First-principles data

| Formula | Symmetry | System | Functional | Remark | Result |
|---|---|---|---|---|---|
| BaCa2Mg | C2/m, #12 | Y replacing Ba (Y_Ba), 1 in 8 | HSEsol | - | density of states within about 0.4 eV of the Fermi level 0.888 states/eV per atom |
| SnP | R-3m, #166 | - | HSE06+D3(BJ) | - | computed band gap 0.24 eV |
| Li2Nb2Se3S | P3m1, #156 | (11-20) face, 8.6 Å film | HSE06 | - | computed smallest direct gap 0.628 eV |
| scheelite LuNbO4 | I4_1/a, #88 | - | MACE-MPA-0 (machine-learned potential) | doubtful: the cell is unstable against strain in DFT | elastic constant C11 271.7 GPa; elastic constant C12 123.6 GPa; elastic constant C13 72.14 GPa; elastic constant C33 209.1 GPa; elastic constant C44 35.02 GPa |